Computed values

crystal	system	functional	remark	min. O-Si bond distance [Å]	longest O-Si bond distance [Å]	r(O_surf–Hf_ads) [Å]
OH-terminated amorphous SiO2 (4.1 OH nm⁻²)	surface O atom (bonded to 2 Si, and to Hf of the adsorbate; 0.7 Å below the adsorbate-free surface's top heavy atom) beside intact adsorbed Hf(NEtMe)4, coverage 0.69 per nm²	r2SCAN+rVV10	one small patch, and a learned potential made the glass; the surface is metastable, as it has a lower form; at best metastable, as a reacted form is lower	1.62	1.84	2.25